Relaxed structures from a DFT study of K on Si's site in SiC (P63mc)

They can include metastable forms and reference structures, such as a clean host or a free molecule. Learned potentials proposed many of the starting structures, and made any amorphous part.

A periodic cell (C48KSi47, charge +1, net moment 2 μB), relaxed in HSE06:
96
Lattice="0 0 10.0772 9.2335 5.3309 0 0 10.6619 0" pbc="T T T"
K 0.006 0.006 0.001
Si 1.573 2.74 0.005
Si 3.08 5.332 0.007
Si 6.076 5.323 0.006
Si 1.587 7.932 0.006
Si 7.662 8.071 0.006
Si 3.158 10.655 0.006
Si 6.157 10.663 0.006
Si 7.648 13.264 0.006
C 1.537 2.668 1.89
C 4.614 2.665 1.879
C 3.076 5.332 1.887
C 6.152 5.328 1.89
C 1.541 7.997 1.889
C 4.619 7.996 1.88
C 7.695 7.999 1.889
C 3.078 10.661 1.89
C 6.155 10.662 1.887
C 9.232 10.665 1.879
C 7.691 13.327 1.89
C 9.232 5.33 2.353
Si 3.078 1.779 2.519
Si 4.605 4.436 2.519
Si 1.536 4.454 2.519
Si 3.087 7.103 2.519
Si 6.152 7.108 2.519
Si 4.624 9.767 2.519
Si 7.694 9.785 2.519
Si 6.143 12.434 2.52
Si 9.232 12.437 2.519
Si 7.644 4.414 2.587
Si 9.231 7.163 2.587
Si 1.585 9.746 2.588
C 3.072 1.775 4.409
C 4.605 4.436 4.403
C 1.537 4.456 4.403
C -0.001 7.113 4.409
C 3.089 7.103 4.403
C 6.159 7.106 4.409
C 4.627 9.767 4.403
C 7.694 9.787 4.403
C 6.143 12.434 4.403
C -0.001 1.805 4.471
C 7.67 4.429 4.471
C 1.563 9.761 4.471
Si 1.549 2.691 5.035
Si 4.611 2.663 5.033
Si -0.001 5.337 5.033
Si 3.078 5.331 5.03
Si 6.129 5.328 5.035
Si 1.555 7.976 5.034
Si 4.622 7.995 5.033
Si 7.684 8.022 5.034
Si 3.105 10.66 5.035
Si 6.155 10.663 5.031
Si 7.678 13.306 5.035
Si 0 0.001 5.058
C 1.544 2.692 6.902
C 4.614 2.665 6.922
C 0 5.334 6.922
C 3.078 5.332 6.915
C 6.13 5.324 6.902
C 1.558 7.979 6.902
C 4.618 7.996 6.922
C 7.688 8.022 6.902
C 3.103 10.655 6.902
C 6.156 10.663 6.915
C 7.676 13.31 6.903
C 0 0.001 7.003
Si 1.596 0.922 7.498
Si 0 3.558 7.542
Si 3.085 3.564 7.549
Si 6.154 3.553 7.541
Si 1.544 6.21 7.549
Si 4.606 6.223 7.548
Si 7.639 6.252 7.499
Si 0.001 8.821 7.499
Si 3.081 8.884 7.542
Si 6.149 8.895 7.548
Si 7.692 11.541 7.549
Si 4.629 11.553 7.549
C 1.923 1.111 9.305
C 7.315 6.44 9.307
C 0.001 8.448 9.307
C 0 3.547 9.443
C 3.112 3.59 9.446
C 6.163 3.559 9.442
C 1.555 6.174 9.446
C 4.572 6.233 9.445
C 3.072 8.89 9.443
C 6.123 8.922 9.446
C 7.683 11.506 9.446
C 4.665 11.562 9.447
Si 4.62 2.668 10.071
Si 0.001 5.328 10.072
Si 4.613 8 10.072

A periodic cell (C48KSi47, charge -2, net moment 1 μB), relaxed in HSE06:
96
Lattice="0 0 10.0772 9.2335 5.3309 0 0 10.6619 0" pbc="T T T"
Si 3.084 5.326 0.014
Si 6.066 5.332 -0.001
Si 7.657 8.08 0
Si 6.161 10.661 0.014
C 1.546 2.664 1.889
C 0.007 5.329 1.887
C 3.087 5.33 1.899
C 6.166 5.33 1.889
C 1.545 7.997 1.887
C 4.619 7.997 1.886
C 7.703 7.993 1.889
C 3.081 10.661 1.889
C 6.161 10.656 1.899
C 4.626 13.326 1.887
C 7.701 13.327 1.887
C 0.009 10.661 2.295
Si 1.544 4.437 2.515
Si 4.621 4.437 2.518
Si 0.007 7.114 2.514
Si 3.075 7.109 2.515
Si 6.16 7.108 2.514
Si 4.614 9.776 2.516
Si 7.702 9.775 2.518
Si 3.077 12.432 2.516
Si 6.164 12.439 2.515
Si 0.014 1.762 2.578
Si 1.534 9.778 2.57
Si 7.716 15.103 2.58
C 4.604 4.433 4.407
C 1.54 4.458 4.407
C 0.002 7.115 4.414
C 3.093 7.1 4.407
C 6.162 7.106 4.411
C 4.632 9.766 4.407
C 7.698 9.792 4.407
C 3.074 12.436 4.416
C 6.145 12.432 4.406
C 0 1.831 4.472
C 7.649 4.418 4.472
C 1.585 9.748 4.472
Si 0.002 0.001 5.014
Si 1.542 2.689 5.05
Si 0.005 5.344 5.041
Si 3.078 5.331 5.037
Si 6.135 5.319 5.038
Si 1.561 7.988 5.048
Si 4.624 7.994 5.036
Si 7.697 8.024 5.038
Si 3.098 10.65 5.049
Si 6.156 10.665 5.037
Si 4.611 13.321 5.041
Si 7.678 13.316 5.048
C 1.544 2.697 6.911
C 4.613 2.664 6.931
C 0 5.338 6.93
C 3.073 5.329 6.922
C 6.116 5.325 6.902
C 1.563 7.977 6.906
C 4.618 7.997 6.926
C 7.681 8.038 6.902
C 3.106 10.652 6.908
C 6.156 10.669 6.922
C 7.671 13.309 6.908
C 9.228 5.335 6.964
Si 7.643 6.253 7.475
Si 1.595 0.92 7.562
Si 0.005 3.557 7.552
Si 3.081 3.555 7.577
Si 1.541 6.221 7.577
Si 4.599 6.223 7.559
Si 0.003 8.82 7.557
Si 3.073 8.889 7.556
Si 6.146 8.901 7.559
Si 4.618 11.551 7.577
Si 7.696 11.551 7.576
Si 6.159 14.215 7.55
C 7.24 6.49 9.262
C 0.012 8.47 9.301
C 1.884 11.744 9.309
C 0.009 3.54 9.449
C 3.071 8.89 9.448
C 6.181 14.223 9.448
C 3.132 3.602 9.466
C 1.578 6.156 9.466
C 4.56 6.24 9.454
C 6.112 8.927 9.454
C 7.678 11.482 9.466
C 4.688 11.554 9.466
K 9.087 5.393 9.995
Si 1.603 2.672 10.055
Si 0.012 5.322 10.071
Si 1.534 7.95 10.053
Si 4.595 8.01 10.072
Si 3.108 10.695 10.053
Si 4.634 13.324 10.071
Si 7.721 13.267 10.054

A periodic cell (C48KSi47, charge -3), relaxed in HSE06:
96
Lattice="0 0 10.0772 9.2335 5.3309 0 0 10.6619 0" pbc="T T T"
Si 3.079 5.332 0.015
Si 6.157 10.664 0.015
C 1.539 2.66 1.881
C 4.62 2.669 1.883
C 0 5.327 1.884
C 3.077 5.332 1.902
C 6.159 5.334 1.881
C 1.535 7.999 1.88
C 4.613 7.999 1.884
C 7.696 7.993 1.88
C 3.072 10.664 1.88
C 6.155 10.661 1.902
C 7.697 13.331 1.882
C -0.001 0 2.345
Si 3.073 1.774 2.51
Si 1.537 4.436 2.511
Si 4.622 4.445 2.511
Si 3.071 7.113 2.511
Si 6.159 7.107 2.51
Si 4.609 9.777 2.511
Si 7.694 9.767 2.511
Si 6.159 12.443 2.511
Si 9.231 12.444 2.51
Si 7.7 4.447 2.579
Si 9.232 7.1 2.579
Si 1.53 9.777 2.579
C 3.07 1.773 4.412
C 4.601 4.435 4.403
C 1.539 4.46 4.403
C 3.093 7.1 4.403
C 6.162 7.105 4.411
C 4.631 9.765 4.403
C 7.695 9.792 4.404
C 6.14 12.431 4.404
C 9.232 12.447 4.411
C 7.641 4.413 4.472
C 9.232 7.169 4.472
C 1.589 9.742 4.472
Si -0.001 0 5.007
Si 1.537 2.692 5.047
Si 4.607 2.661 5.039
Si 0.001 5.343 5.039
Si 3.078 5.332 5.041
Si 6.134 5.318 5.048
Si 1.562 7.984 5.048
Si 4.627 7.992 5.039
Si 7.696 8.024 5.048
Si 3.099 10.647 5.046
Si 6.156 10.662 5.04
Si 7.672 13.317 5.048
C -0.001 0 6.943
C 1.543 2.701 6.902
C 4.61 2.662 6.927
C 0.001 5.339 6.927
C 3.079 5.33 6.925
C 6.122 5.32 6.902
C 1.565 7.973 6.903
C 4.623 7.994 6.927
C 7.687 8.033 6.902
C 3.11 10.648 6.901
C 6.155 10.664 6.924
C 7.667 13.306 6.903
Si 1.591 0.918 7.543
Si 7.644 6.251 7.544
Si 0.001 8.827 7.545
Si -0.001 3.553 7.551
Si 3.079 3.553 7.578
Si 6.158 3.557 7.551
Si 1.542 6.218 7.578
Si 4.617 6.221 7.578
Si 3.076 8.885 7.551
Si 6.156 8.888 7.577
Si 4.616 11.551 7.578
Si 7.696 11.551 7.577
C 1.932 1.115 9.271
C 7.307 6.446 9.274
C 0.002 8.442 9.277
C 6.172 3.565 9.444
C 3.064 8.892 9.444
C 9.232 8.871 9.444
C 3.128 3.612 9.467
C 1.566 6.145 9.467
C 4.543 6.235 9.467
C 6.105 8.947 9.466
C 7.671 11.482 9.466
C 4.694 11.566 9.466
Si 1.596 2.683 10.038
Si 6.113 5.373 10.039
Si 1.526 7.938 10.039
Si 7.636 8.017 10.038
Si 3.123 10.703 10.038
Si 7.71 13.272 10.04
K 0.002 0.007 10.052
Si 4.634 2.676 10.064
Si 4.599 8.007 10.064
Si 9.232 10.644 10.064

A periodic cell (C48KSi47, charge +3), relaxed in HSE06:
96
Lattice="0 0 10.0772 9.2335 5.3309 0 0 10.6619 0" pbc="T T T"
Si 1.566 2.759 0.027
Si 3.076 5.34 0.009
Si 6.069 5.312 0.02
Si 1.61 7.947 0.027
Si 7.685 8.084 0.026
Si 3.168 10.632 0.029
Si 6.159 10.656 0.01
Si 7.636 13.259 0.02
C 1.538 2.668 1.895
C 4.611 2.663 1.875
C 3.074 5.331 1.88
C 6.149 5.329 1.893
C 1.543 7.997 1.897
C 4.621 7.993 1.875
C 7.696 8.002 1.896
C 3.078 10.659 1.897
C 6.152 10.661 1.88
C 9.232 10.669 1.875
C 7.689 13.324 1.893
C 9.227 5.328 2.406
Si 3.082 1.78 2.524
Si 4.598 4.432 2.521
Si 1.534 4.461 2.523
Si 3.093 7.099 2.523
Si 6.15 7.11 2.522
Si 4.63 9.761 2.524
Si 7.693 9.793 2.522
Si 6.137 12.43 2.522
Si 9.231 12.434 2.523
Si 7.619 4.4 2.584
Si 9.23 7.187 2.589
Si 1.604 9.733 2.59
C 3.077 1.777 4.408
C 4.607 4.438 4.4
C 1.536 4.454 4.401
C 0 7.109 4.408
C 3.086 7.104 4.401
C 6.156 7.109 4.407
C 4.624 9.767 4.401
C 7.694 9.784 4.401
C 6.146 12.435 4.401
C 0.001 1.792 4.476
C 7.682 4.436 4.474
C 1.55 9.768 4.477
Si 1.559 2.692 5.028
Si 4.617 2.667 5.031
Si -0.001 5.332 5.031
Si 3.077 5.332 5.025
Si 6.124 5.337 5.029
Si 1.551 7.969 5.028
Si 4.617 7.996 5.031
Si 7.676 8.021 5.028
Si 3.109 10.666 5.027
Si 6.155 10.663 5.025
Si 7.683 13.298 5.03
Si 0 0.001 5.076
C 1.544 2.692 6.902
C 4.616 2.666 6.919
C 3.076 5.332 6.908
C 6.131 5.324 6.904
C 1.559 7.982 6.902
C 4.617 7.996 6.918
C 7.691 8.022 6.901
C 3.102 10.653 6.901
C 6.154 10.662 6.908
C 9.232 10.663 6.918
C 7.675 13.311 6.904
C 0 0.001 7.038
Si 1.609 0.929 7.487
Si 0.001 3.56 7.533
Si 3.088 3.568 7.532
Si 6.152 3.552 7.534
Si 1.542 6.209 7.531
Si 4.599 6.224 7.535
Si 7.626 6.26 7.498
Si 0 8.807 7.497
Si 3.083 8.883 7.535
Si 6.147 8.895 7.532
Si 7.688 11.534 7.536
Si 4.631 11.553 7.531
C 7.295 6.46 9.327
C 0.011 8.419 9.326
C 1.964 11.792 9.321
C 0.005 3.551 9.44
C 3.102 3.58 9.433
C 6.167 3.56 9.438
C 1.536 6.197 9.429
C 4.567 6.231 9.436
C 3.079 8.888 9.441
C 6.131 8.901 9.429
C 7.676 11.501 9.437
C 4.639 11.561 9.431
K 0.023 0.013 10.059
Si 4.62 2.669 10.074
Si 4.616 7.993 10.073
Si 9.228 10.663 10.073

A periodic cell (C48KSi47, charge +3), relaxed in HSE06:
96
Lattice="0 0 10.0772 9.2335 5.3309 0 0 10.6619 0" pbc="T T T"
Si 1.575 2.738 0.004
Si 3.089 5.335 0.003
Si 6.072 5.321 0.014
Si 1.618 7.945 0.019
Si 7.681 8.087 0.014
Si 3.159 10.659 0.004
Si 6.159 10.672 0.002
Si 7.641 13.257 0.017
K 9.203 15.965 0.073
C 1.542 2.667 1.888
C 4.614 2.666 1.873
C 0.001 5.338 1.873
C 3.079 5.333 1.875
C 6.157 5.331 1.891
C 1.543 8 1.893
C 4.622 7.996 1.873
C 7.698 8.001 1.891
C 3.08 10.667 1.889
C 6.156 10.665 1.876
C 7.694 13.331 1.892
C 0 0.002 2.455
Si 3.085 1.783 2.525
Si 4.601 4.434 2.519
Si 1.538 4.46 2.516
Si 0.002 7.102 2.521
Si 3.096 7.1 2.519
Si 6.151 7.115 2.52
Si 4.631 9.767 2.516
Si 7.694 9.795 2.518
Si 6.138 12.433 2.52
Si 0.003 1.872 2.591
Si 7.614 4.398 2.597
Si 1.622 9.732 2.593
C 3.08 1.78 4.409
C 1.537 4.448 4.395
C 4.61 4.438 4.397
C 3.086 7.104 4.397
C 6.152 7.11 4.404
C 4.62 9.771 4.396
C 7.693 9.784 4.396
C 6.147 12.437 4.398
C 9.232 12.436 4.405
C 0.002 1.784 4.482
C 7.689 4.44 4.483
C 1.546 9.773 4.483
Si 1.565 2.69 5.037
Si 4.617 2.667 5.034
Si 0 5.327 5.027
Si 3.076 5.33 5.022
Si 6.12 5.341 5.03
Si 1.548 7.965 5.025
Si 4.613 8 5.028
Si 7.67 8.021 5.026
Si 3.112 10.674 5.037
Si 6.153 10.662 5.023
Si 7.684 13.293 5.03
Si 0.001 0 5.102
C 1.542 2.686 6.905
C 4.614 2.665 6.922
C 3.075 5.333 6.904
C 6.128 5.325 6.899
C 1.558 7.98 6.895
C 4.616 7.997 6.914
C 7.69 8.019 6.895
C 3.096 10.655 6.905
C 6.154 10.659 6.905
C 9.232 10.661 6.913
C 7.673 13.306 6.899
C 9.229 5.327 7.04
Si 1.594 0.921 7.514
Si 0 3.555 7.534
Si 3.084 3.567 7.54
Si 6.15 3.553 7.53
Si 1.54 6.206 7.531
Si 4.596 6.225 7.536
Si 7.624 6.255 7.501
Si 3.079 8.885 7.534
Si 6.145 8.893 7.535
Si 7.688 11.529 7.534
Si 4.63 11.551 7.541
Si 9.228 14.135 7.496
C 1.899 1.098 9.321
C 7.302 6.458 9.32
C 0.013 8.41 9.318
C 0.006 3.548 9.437
C 3.104 3.593 9.437
C 6.173 3.565 9.433
C 1.542 6.193 9.427
C 4.574 6.242 9.434
C 3.078 8.895 9.437
C 6.132 8.912 9.43
C 7.691 11.503 9.433
C 4.659 11.561 9.437
Si 4.624 2.672 10.07
Si 0.004 5.327 10.069
Si 4.619 8.005 10.069

A periodic cell (C48KSi47, charge +2, net moment 3 μB), relaxed in HSE06 with forces of up to 0.13 eV/Å left:
96
Lattice="0 0 10.0772 9.2335 5.3309 0 0 10.6619 0" pbc="T T T"
K 0.008 0.006 0.127
C 1.539 2.664 1.886
C 4.614 2.665 1.874
C 3.076 5.332 1.878
C 6.154 5.332 1.885
C 1.535 7.998 1.885
C 4.618 7.996 1.873
C 7.693 7.994 1.885
C 3.076 10.664 1.886
C 6.154 10.662 1.878
C 9.232 10.665 1.873
C 7.694 13.327 1.885
Si 3.083 1.781 2.518
Si 4.6 4.434 2.515
Si 1.536 4.458 2.515
C 9.228 5.329 2.48
Si 3.089 7.101 2.514
Si 6.146 7.112 2.517
Si 4.628 9.765 2.515
Si 7.692 9.789 2.515
Si 6.139 12.431 2.515
Si 9.231 12.431 2.517
Si 7.605 4.392 2.594
Si 9.23 7.206 2.595
Si 1.621 9.724 2.596
C 3.079 1.779 4.405
C 4.609 4.439 4.397
C 1.537 4.451 4.397
C -0.001 7.106 4.404
C 3.084 7.105 4.397
C 6.153 7.109 4.404
C 4.623 9.77 4.397
C 7.694 9.781 4.397
C 6.147 12.436 4.397
C 0.001 1.782 4.483
C 7.69 4.44 4.481
C 1.544 9.772 4.484
Si 1.563 2.692 5.034
Si 4.619 2.667 5.032
Si -0.001 5.33 5.031
Si 3.078 5.332 5.026
Si 6.122 5.34 5.033
Si 1.548 7.964 5.032
Si 4.615 7.998 5.031
Si 7.67 8.021 5.033
Si 3.112 10.671 5.033
Si 6.156 10.663 5.027
Si 7.685 13.294 5.033
Si 0.001 0.001 5.112
C 1.543 2.689 6.9
C 4.616 2.666 6.918
C 0.001 5.332 6.917
C 3.078 5.332 6.908
C 6.135 5.324 6.899
C 1.556 7.984 6.899
C 4.617 7.997 6.917
C 7.691 8.018 6.899
C 3.1 10.656 6.9
C 6.156 10.662 6.909
C 7.679 13.313 6.899
C 0.001 0.002 7.028
Si 1.596 0.922 7.504
Si 0 3.558 7.536
Si 3.087 3.565 7.542
Si 6.154 3.553 7.535
Si 1.544 6.209 7.542
Si 4.605 6.224 7.541
Si 7.64 6.252 7.505
Si 0.001 8.823 7.505
Si 3.081 8.885 7.536
Si 6.148 8.896 7.542
Si 7.692 11.539 7.541
Si 4.631 11.554 7.542
C 1.909 1.103 9.312
C 7.331 6.43 9.314
C 0 8.467 9.314
C 0.001 3.548 9.438
C 3.111 3.588 9.44
C 6.163 3.559 9.436
C 1.554 6.177 9.44
C 4.574 6.233 9.439
C 3.073 8.89 9.437
C 6.125 8.919 9.439
C 7.685 11.508 9.439
C 4.662 11.563 9.44
Si 1.571 2.743 10.074
Si 4.62 2.668 10.065
Si 0.001 5.329 10.064
Si 3.079 5.332 10.074
Si 6.075 5.32 10.073
Si 1.589 7.934 10.073
Si 4.613 8 10.064
Si 7.664 8.073 10.073
Si 3.16 10.652 10.073
Si 6.156 10.664 10.074
Si 7.645 13.265 10.073

A periodic cell (C48KSi47, charge +1, net moment 4 μB), relaxed in HSE06:
96
Lattice="0 0 10.0772 9.2335 5.3309 0 0 10.6619 0" pbc="T T T"
Si 1.574 2.741 0.008
Si 3.079 5.332 0.007
Si 6.075 5.324 0.008
Si 1.587 7.931 0.007
Si 7.661 8.072 0.007
Si 3.159 10.656 0.007
Si 6.157 10.664 0.006
Si 7.648 13.262 0.007
C 1.536 2.669 1.891
C 4.613 2.664 1.879
C -0.001 5.335 1.879
C 3.077 5.332 1.887
C 6.153 5.328 1.891
C 1.542 7.998 1.89
C 4.62 7.995 1.88
C 7.696 8 1.89
C 3.078 10.66 1.891
C 6.155 10.662 1.887
C 7.691 13.328 1.891
C 9.232 5.331 2.336
Si 3.077 1.778 2.52
Si 4.605 4.435 2.52
Si 1.536 4.455 2.52
Si 3.087 7.104 2.52
Si 6.153 7.108 2.52
Si 4.625 9.767 2.52
Si 7.694 9.785 2.52
Si 6.143 12.435 2.52
Si 9.232 12.438 2.52
Si 7.648 4.416 2.587
Si 9.231 7.16 2.587
Si 1.582 9.748 2.587
C 3.072 1.775 4.409
C 4.605 4.435 4.403
C 1.536 4.456 4.404
C 0 7.114 4.409
C 3.089 7.103 4.403
C 6.159 7.106 4.41
C 4.627 9.767 4.404
C 7.694 9.787 4.403
C 6.143 12.434 4.403
C 7.671 4.429 4.472
C 9.232 7.135 4.472
C 1.562 9.761 4.472
Si 1.549 2.691 5.036
Si 4.611 2.663 5.033
Si -0.001 5.338 5.033
Si 3.078 5.332 5.03
Si 6.128 5.328 5.035
Si 1.555 7.976 5.035
Si 4.622 7.994 5.033
Si 7.684 8.022 5.035
Si 3.105 10.66 5.036
Si 6.155 10.663 5.031
Si 7.678 13.306 5.035
Si 0 0.001 5.059
C 1.545 2.694 6.903
C 4.614 2.665 6.922
C 0 5.334 6.922
C 3.078 5.332 6.915
C 6.129 5.323 6.903
C 1.56 7.978 6.903
C 4.619 7.996 6.922
C 7.688 8.024 6.903
C 3.104 10.655 6.903
C 6.156 10.663 6.915
C 7.675 13.309 6.903
C 0 0.001 7.008
Si 1.599 0.924 7.498
Si 0 3.558 7.542
Si 3.086 3.564 7.549
Si 6.153 3.553 7.541
Si 1.545 6.209 7.549
Si 4.605 6.223 7.548
Si 7.636 6.254 7.498
Si 0.001 8.817 7.498
Si 3.082 8.884 7.542
Si 6.149 8.896 7.549
Si 7.691 11.54 7.548
Si 4.63 11.553 7.549
C 1.927 1.114 9.306
C 7.309 6.443 9.307
C 0.001 8.441 9.306
C 0 3.546 9.443
C 3.113 3.591 9.446
C 6.165 3.56 9.443
C 1.555 6.173 9.446
C 4.571 6.234 9.445
C 3.071 8.891 9.443
C 6.122 8.922 9.446
C 7.684 11.505 9.445
C 4.665 11.563 9.446
K 0.004 0.002 10.053
Si 4.621 2.669 10.072
Si 0 5.327 10.072
Si 4.612 8 10.072

A periodic cell (C48KSi47, charge +1, net moment 2 μB), relaxed in DD-RSH-CAM with forces of up to 0.10 eV/Å left:
96
Lattice="0 0 10.0772 9.2335 5.3309 0 0 10.6619 0" pbc="T T T"
K 0.006 0.006 0
Si 1.573 2.74 0.005
Si 3.08 5.332 0.006
Si 6.076 5.323 0.006
Si 1.586 7.932 0.005
Si 7.661 8.071 0.005
Si 3.158 10.656 0.005
Si 6.157 10.664 0.006
Si 7.648 13.264 0.006
C 1.537 2.667 1.89
C 4.614 2.665 1.879
C 3.076 5.332 1.887
C 6.153 5.329 1.89
C 1.541 7.997 1.889
C 4.619 7.996 1.88
C 7.695 7.999 1.889
C 3.078 10.662 1.89
C 6.155 10.662 1.887
C 9.232 10.665 1.879
C 7.691 13.327 1.89
C 9.231 5.33 2.352
Si 3.078 1.779 2.519
Si 4.605 4.436 2.52
Si 1.536 4.454 2.519
Si 3.086 7.103 2.519
Si 6.152 7.108 2.519
Si 4.624 9.767 2.52
Si 7.694 9.785 2.519
Si 6.143 12.434 2.52
Si 9.232 12.437 2.519
Si 7.644 4.415 2.587
Si 9.231 7.162 2.587
Si 1.584 9.746 2.587
C 3.072 1.775 4.409
C 4.605 4.436 4.403
C 1.536 4.456 4.403
C -0.001 7.113 4.409
C 3.089 7.103 4.403
C 6.159 7.106 4.409
C 4.627 9.767 4.403
C 7.694 9.787 4.403
C 6.143 12.434 4.403
C -0.001 1.806 4.47
C 7.669 4.429 4.47
C 1.563 9.76 4.471
Si 1.549 2.692 5.035
Si 4.611 2.663 5.033
Si -0.001 5.337 5.033
Si 3.078 5.331 5.03
Si 6.128 5.328 5.035
Si 1.555 7.976 5.034
Si 4.622 7.995 5.033
Si 7.684 8.022 5.034
Si 3.105 10.659 5.035
Si 6.155 10.663 5.031
Si 7.678 13.306 5.035
Si 0 0.001 5.056
C 1.544 2.692 6.902
C 4.614 2.665 6.922
C 0 5.334 6.922
C 3.078 5.332 6.915
C 6.131 5.324 6.902
C 1.558 7.979 6.902
C 4.618 7.996 6.922
C 7.688 8.022 6.902
C 3.103 10.655 6.902
C 6.156 10.663 6.916
C 7.676 13.31 6.903
C 0 0.001 7.002
Si 1.596 0.922 7.498
Si 0 3.558 7.542
Si 3.085 3.564 7.549
Si 6.154 3.553 7.541
Si 1.544 6.21 7.549
Si 4.607 6.223 7.549
Si 7.639 6.252 7.499
Si 0.001 8.821 7.499
Si 3.081 8.885 7.542
Si 6.149 8.895 7.549
Si 7.692 11.541 7.549
Si 4.629 11.553 7.549
C 1.923 1.111 9.305
C 7.315 6.439 9.307
C 0.001 8.449 9.307
C 0 3.547 9.443
C 3.112 3.591 9.447
C 6.164 3.559 9.443
C 1.556 6.174 9.446
C 4.572 6.234 9.446
C 3.072 8.89 9.443
C 6.123 8.923 9.446
C 7.684 11.505 9.447
C 4.665 11.563 9.447
Si 4.62 2.668 10.072
Si 0.001 5.328 10.072
Si 4.613 8 10.072

A periodic cell (C48KSi47, net moment 3 μB), relaxed in DD-RSH-CAM with forces of up to 0.11 eV/Å left:
96
Lattice="0 0 10.0772 9.2335 5.3309 0 0 10.6619 0" pbc="T T T"
Si 3.078 5.333 0.005
Si 6.157 10.662 0.004
C 1.538 2.663 1.889
C 4.619 2.668 1.881
C 3.076 5.33 1.887
C 6.156 5.33 1.887
C 1.54 7.998 1.887
C 4.615 7.997 1.881
C 7.696 7.998 1.886
C 3.076 10.663 1.889
C 6.154 10.664 1.887
C 9.232 10.661 1.88
C 7.695 13.331 1.888
C 0.001 0 2.326
Si 3.081 1.78 2.519
Si 1.537 4.448 2.517
Si 4.609 4.441 2.517
Si 3.081 7.103 2.517
Si 6.152 7.11 2.517
Si 4.621 9.771 2.517
Si 7.691 9.78 2.517
Si 6.15 12.437 2.517
Si 9.232 12.436 2.518
Si 7.661 4.425 2.583
Si 9.23 7.145 2.583
Si 1.57 9.754 2.583
C 3.074 1.776 4.412
C 4.607 4.438 4.404
C 1.537 4.453 4.403
C -0.001 7.113 4.411
C 3.086 7.103 4.404
C 6.158 7.107 4.411
C 4.625 9.768 4.403
C 7.693 9.786 4.404
C 6.146 12.436 4.403
C 0 1.81 4.469
C 7.667 4.428 4.469
C 1.568 9.757 4.469
Si 0.001 0.001 5.048
Si 1.545 2.687 5.04
Si 4.614 2.665 5.034
Si 0 5.336 5.034
Si 3.077 5.331 5.029
Si 6.134 5.327 5.039
Si 1.554 7.981 5.04
Si 4.62 7.995 5.033
Si 7.689 8.019 5.039
Si 3.1 10.658 5.04
Si 6.155 10.664 5.029
Si 7.68 13.313 5.041
C 1.547 2.695 6.908
C 4.615 2.666 6.923
C -0.001 5.333 6.923
C 3.078 5.333 6.913
C 6.127 5.326 6.906
C 1.559 7.976 6.907
C 4.618 7.996 6.922
C 7.686 8.026 6.905
C 3.106 10.655 6.908
C 6.155 10.662 6.912
C 7.674 13.306 6.908
C 9.232 5.331 6.995
Si 1.594 0.921 7.508
Si -0.001 3.555 7.545
Si 6.156 3.556 7.544
Si 7.638 6.254 7.512
Si 0.001 8.82 7.511
Si 3.079 8.885 7.545
Si 3.087 3.565 7.556
Si 1.543 6.209 7.556
Si 4.605 6.223 7.557
Si 6.149 8.895 7.557
Si 7.69 11.539 7.557
Si 4.63 11.554 7.556
C 1.919 1.108 9.303
C 7.32 6.439 9.305
C 0.003 8.452 9.305
C 0.001 3.541 9.445
C 6.171 3.564 9.444
C 1.555 6.168 9.45
C 3.067 8.892 9.445
C 6.118 8.927 9.45
C 3.117 3.592 9.451
C 4.56 6.234 9.452
C 7.679 11.495 9.452
C 4.668 11.565 9.45
K 0.003 0.003 10.045
Si 1.581 2.729 10.075
Si 4.627 2.672 10.07
Si 6.082 5.338 10.073
Si 1.571 7.932 10.073
Si 4.607 8.002 10.069
Si 7.654 8.058 10.073
Si 3.153 10.667 10.075
Si 9.232 10.652 10.069
Si 7.664 13.261 10.074

A periodic cell (C48KSi47, charge -1, net moment 2 μB), relaxed in DD-RSH-CAM with forces of up to 0.15 eV/Å left:
96
Lattice="0 0 10.0772 9.2335 5.3309 0 0 10.6619 0" pbc="T T T"
Si 1.577 2.728 0.009
Si 3.076 5.332 0.016
Si 6.094 5.347 -0.001
Si 1.563 7.934 0.003
Si 7.651 8.045 0
Si 3.15 10.665 0.009
Si 6.154 10.663 0.016
Si 7.672 13.267 0.002
C 1.536 2.665 1.895
C 4.617 2.667 1.885
C 3.076 5.332 1.899
C 6.156 5.332 1.892
C 1.538 8 1.893
C 4.615 7.997 1.886
C 7.696 7.996 1.892
C 3.075 10.661 1.895
C 6.154 10.662 1.899
C 9.232 10.662 1.886
C 7.694 13.329 1.892
C 9.231 5.331 2.23
Si 3.075 1.776 2.518
Si 1.535 4.443 2.521
Si 4.617 4.443 2.519
Si 3.076 7.111 2.52
Si 6.157 7.107 2.518
Si 4.614 9.771 2.522
Si 7.694 9.772 2.519
Si 6.154 12.441 2.519
Si 9.231 12.442 2.518
Si 7.709 4.453 2.566
Si 9.23 7.086 2.568
Si 1.517 9.784 2.569
C 3.072 1.774 4.414
C 4.603 4.435 4.407
C 1.538 4.46 4.409
C -0.001 7.116 4.415
C 3.091 7.102 4.408
C 6.161 7.105 4.415
C 4.63 9.765 4.409
C 7.695 9.79 4.408
C 6.141 12.432 4.407
C 7.653 4.42 4.466
C 9.232 7.155 4.467
C 1.578 9.75 4.468
Si 1.539 2.69 5.036
Si 4.61 2.663 5.036
Si 0 5.342 5.038
Si 3.079 5.333 5.036
Si 6.136 5.32 5.039
Si 9.232 5.331 5.008
Si 1.559 7.985 5.04
Si 4.626 7.992 5.039
Si 7.694 8.021 5.04
Si 3.098 10.65 5.036
Si 6.157 10.662 5.036
Si 7.674 13.317 5.039
C 1.548 2.698 6.905
C 4.614 2.665 6.927
C 0 5.335 6.929
C 3.078 5.331 6.922
C 6.125 5.323 6.905
C 1.563 7.974 6.907
C 4.62 7.995 6.929
C 7.687 8.029 6.906
C 3.11 10.655 6.905
C 6.155 10.662 6.922
C 7.671 13.305 6.906
C 9.232 5.332 6.98
Si 1.597 0.923 7.499
Si 0 3.555 7.55
Si 6.157 3.556 7.549
Si 7.631 6.257 7.522
Si 0.001 8.814 7.516
Si 3.079 8.885 7.55
Si 3.086 3.563 7.562
Si 1.544 6.212 7.564
Si 4.61 6.22 7.567
Si 6.152 8.892 7.566
Si 7.691 11.543 7.565
Si 4.628 11.553 7.561
C 1.946 1.124 9.294
C 7.305 6.45 9.302
C 0.004 8.426 9.299
C 6.168 3.563 9.448
C 3.069 8.889 9.448
C 9.231 8.875 9.449
C 3.114 3.594 9.457
C 1.558 6.165 9.457
C 4.552 6.228 9.459
C 6.117 8.935 9.458
C 7.671 11.494 9.458
C 4.667 11.565 9.456
K 0.022 10.667 9.897
Si 4.626 2.674 10.075
Si 4.609 7.998 10.074
Si 9.229 10.654 10.074
